First-principles data

compound, space group, theory, result
Bi3GdO6, No. 205, r2SCAN+rVV10, density 8.57 g/cm^3; signed distance to the hull of all other phases (positive above) 94 meV per atom; cohesion energy 4.78 eV per atom
V5InO12, No. 15, r2SCAN+U, formation enthalpy -2.37 eV per atom
CdOI2, No. 14, r2SCAN+rVV10, formation enthalpy -0.64 eV per atom
Ag3SbO3, No. 12, r2SCAN+rVV10, average volume per atom 15.0 Å³ per atom
ordered Ba0.4Ca0.6O, No. 11, r²SCAN, formation enthalpy -2.94 eV per atom
ordered FeGa0.5Al0.5, No. 139, r²SCAN, formation enthalpy -0.11 eV per atom
Pd2CaSeO6, No. 65, r²SCAN, formation enthalpy -1.07 eV per atom
MgNaPS4, No. 82, r2SCAN+rVV10, bulk modulus B0 28 GPa